Formula; Space group; Case; Functional; Remark; Result
orthorhombic GeI₃Tl; Pnma, No. 62; -; DFT (PBEsol); -; "computed widest DOS gap near the Fermi level EF 1.734 eV; computed E_LUMO − E_HOMO 1.734 eV"
hexagonal AsN₂SZr₄; P6̄m2, No. 187; (112̄0) facet, film 8.4 angstroms in thickness; DFT (PBEsol); -; average DOS within approximately ±0.2 eV of the Fermi level 0.480 states/eV per atom
Mn4Fe3CoAl4; I4mm; -; r2SCAN meta-GGA; doubtful: the cell isn't fully relaxed; "average DOS within approximately ±0.4 eV of the Fermi level 0.439 states/eV per atom; spin polarization ratio near the Fermi energy -16.04 %; maximum spin magnetic moment on a single atom 3.438 μB; ΔE_mix vs. P4/nmm MnFeAl and P4/nmm MnCoAl -88.85 meV per atom"
monoclinic ordered In₀.₆Ga₀.₄As₀.₅P₀.₃Sb₀.₂; Cm, No. 8; -; SevenNet-l3i5+D3(BJ) (machine-learned potential); -; ΔHf -0.16 eV atom⁻¹
tetragonal B₂NiTi₂; P4/mbm, No. 127; palladium replacing nickel, site fraction 1/8; HSE12s; -; average DOS within approximately ±0.4 eV of the Fermi level 0.360 states/eV per atom
Ba2ZrTiO6; Fm-3m; La substituting for Zr, 1 in 4; N12; -; maximum spin magnetic moment on a single atom 0.092 μB
La4Sb3Bi; I4/mmm; -; r2SCAN meta-GGA; doubtful: the average over energy may be far from the value at the Fermi level itself, and can even change the other way; average DOS within approximately ±0.4 eV of the Fermi level 0.123 states/eV per atom
orthorhombic AgGe₄Ir₃La₂; C222, No. 21; neutral germanium on the iridium site (4-fold site), supercell size: 30 atoms; DFT (PBEsol); -; average DOS within approximately ±0.4 eV of the Fermi level 0.530 states/eV per atom
trigonal CoF₆MgSn; P312, No. 149; (112̄0) facet, film 8.0 angstroms in thickness; r2SCAN+rVV10; -; maximum spin magnetic moment on a single atom 2.682 μB
GaAl5As3Sb3; Pmm2; -; HSE06 hybrid DFT; -; "computed widest DOS gap near the Fermi level EF 1.351 eV; computed E_LUMO − E_HOMO 1.351 eV"
rhombohedral ordered Sn₀.₂₅Ge₀.₇₅S₀.₅Se₀.₅; R3m, No. 160; (112̄0) facet, film 9.8 angstroms in thickness; DFT (PBEsol); -; γ_surf 0.36 J m-2
trigonal Ag₇Pd₂; P3̄1m, No. 162; (0001) facet, film 13.9 angstroms in thickness; r2SCAN meta-GGA; -; "average distance from each atom to its closest neighbor 2.834 Å; film thickness measured between the outermost atomic centers 11.59 Å; separation of the closest pair of atoms 2.831 Å"
tetragonal NiGe (nickel germanide); P4/nmm, No. 129; platinum replacing nickel, site fraction 1/16; PET-OMat-S (machine-learned potential); -; substitution energy -0.14 eV
tetragonal B₂Mo₃; P4/mbm, No. 127; -; DFT-LDA; -; average DOS within approximately ±0.4 eV of the Fermi level 0.508 states/eV per atom
monoclinic SnTe₄Y₂; C2/m, No. 12; (001) facet, film 20.3 angstroms in thickness; HSE06 hybrid DFT; doubtful: it includes the strain energy of another functional's geometry; γ_surf 0.87 J m-2
hcp Rh; P63/mmc; neutral Rh interstitial, 36-atom cell, from the pure elements; r2SCAN meta-GGA; doubtful: it includes the strain energy of another functional's geometry; defect formation enthalpy ΔHf 7.78 eV